Simulation summary

Sc2GeTe4 in I-4m2, no. 119, (100) surface, 8.7 Å slab / DFT (PBEsol) / conduction band minimum below the vacuum level 4.21 eV
Heusler ScPd2Sn in Fm-3m, no. 225, titanium-on-scandium substitution, 1 in every 8 substituted / TM (remark: doubtful: it includes the strain energy of another functional's geometry) / substitution energy E_sub 0.91 eV
MgYHgTl in F-43m, no. 216 / hybrid DFT (HSE06) / computed HOMO-LUMO energy gap ΔEHL 0.000 eV
ScIr6Si4 in P-6m2, no. 187, neutral iridium vacancy (11-fold site), 33-site supercell / vdW-DF-cx / density of electronic states g(E) within roughly 0.4 eV on either side of the Fermi level 0.353 states/eV per atom
Sc3In2Al2N7 in R-3m / hybrid DFT (HSE06) / computed maximum gap around the Fermi energy 1.745 eV / computed HOMO-LUMO energy gap ΔEHL 1.745 eV
Mg5Rh6Sn in Cmmm, no. 65, (010) surface, 13.1 Å slab / HISS / computed VBM–CBM gap 0.00 eV
ScCuOS in R-3m, no. 166, (11-20) surface, 9.0 Å slab / hybrid DFT (HSE06) / surface energy γ 0.74 J/m²
Sc2Se in P-3m1, no. 164, iodine-on-selenium substitution, 1 in every 9 substituted / r²SCAN+SOC / density of electronic states g(E) within roughly 0.4 eV on either side of the Fermi level 1.078 states/eV per atom